formula; symmetry; method; remark; density of electronic states g(E) within roughly 0.2 eV on either side of the Fermi level [states/eV per atom]
PdSn3; Pmmn; GGA-PBEsol; doubtful: the k-mesh, or the interpolation on it, may be too coarse; 0.456